DFT results

compound	symmetry	case	functional	remark	result
trigonal Zr3O	P-31c, No. 163	-	DFT (LDA)	-	average DOS within approximately ±0.4 eV of the Fermi level 0.596 states/eV per atom
hexagonal Hf2S	P63/mmc, No. 194	Cu on the Hf site, substitution level 1/16	OFR2	-	average DOS within approximately ±0.4 eV of the Fermi level 0.389 states/eV per atom
tetragonal Mo5RuAl2	P-4m2, No. 115	-	HSEsol	-	average DOS within approximately ±0.4 eV of the Fermi level 0.426 states/eV per atom
orthorhombic Mo3Ga3B	Imm2, No. 44	-	DFT-PBEsol	-	average DOS within approximately ±0.4 eV of the Fermi level 0.729 states/eV per atom
rhombohedral Ca3PtZn8	R-3m, No. 166	neutral Ca vacancy (16-fold site), cell size N_atoms = 48	MS-B86bl	-	average DOS within approximately ±0.4 eV of the Fermi level 0.401 states/eV per atom
hexagonal HfZr3N4	P-6m2, No. 187	Ti on the Hf site, substitution level 1/4	BEEF-vdW	-	average DOS within approximately ±0.4 eV of the Fermi level 0.296 states/eV per atom
rhombohedral Ba8Ir4CuAu3	R3m, No. 160	-	DFT (LDA)	-	average DOS within approximately ±0.4 eV of the Fermi level 0.678 states/eV per atom
tetragonal HfZrTi2Fe4Ir4Ga4	I-42m, No. 121	-	TPSS	-	average DOS within approximately ±0.4 eV of the Fermi level 0.322 states/eV per atom
CrTiCN	P-1	-	DFT-r2SCAN	-	average DOS within approximately ±0.4 eV of the Fermi level 0.259 states/eV per atom; highest spin moment of any atom 2.401 Bohr magnetons
tetragonal BaNi2Sn2O7	I4/mmm, No. 139	neutral O vacancy (3-fold site), cell size N_atoms = 24	DFT-PBEsol	not the ground state	average DOS within approximately ±0.4 eV of the Fermi level 0.232 states/eV per atom; spin polarization near the Fermi level -19.80 %; total spin moment ms of the cell 6.706 Bohr magnetons; highest spin moment of any atom 1.517 Bohr magnetons
tetragonal Mg2Rh5AlB2	P4/mbm, No. 127	Ga on the B site, substitution level 1/8	DFT-PBEsol	-	average DOS within approximately ±0.4 eV of the Fermi level 0.292 states/eV per atom
cubic IrCo7	Fm-3m, No. 225	Ni on the Co site (next to 12 Co), substitution level 1/28	HSE03	-	average DOS within approximately ±0.4 eV of the Fermi level 0.314 states/eV per atom; spin polarization near the Fermi level -49.64 %; total spin moment ms of the cell 59.07 Bohr magnetons; highest spin moment of any atom 2.117 Bohr magnetons
monoclinic NbW3S6Te2	Cm, No. 8	neutral S vacancy (site 3 of 6), cell size N_atoms = 24	rVV10	doubtful: the average over energy may be far from the value at the Fermi level itself, and can even change the other way	average DOS within approximately ±0.4 eV of the Fermi level 0.198 states/eV per atom
cubic Ti4Cu3O12	Im-3, No. 204	Hf on the Ti site, substitution level 1/8	HSE12s	-	average DOS within approximately ±0.4 eV of the Fermi level 0.279 states/eV per atom
TiMoS2Se2	Pm	I substituting for S (site 3 of 4), 12.5% I	DFT-HSE06	-	average DOS within approximately ±0.4 eV of the Fermi level 0.307 states/eV per atom
In3Se4	R-3m	Sr substituting for In (3-fold site), 1 in 12	optB88-vdW	doubtful	average DOS within approximately ±0.4 eV of the Fermi level 0.209 states/eV per atom